PBEsol+DMFT run on cubic VSrO₃, u: 3.3, j: 0.41, wavelength: 1064 finished: Drude ħω_p (DMFT) = 3.38 eV, DMFT-calculated plasma edge position = 1.33 eV, real permittivity ε′ at 1064 nm (DMFT) = -2, DMFT ε2 at 1064 nm = 1.6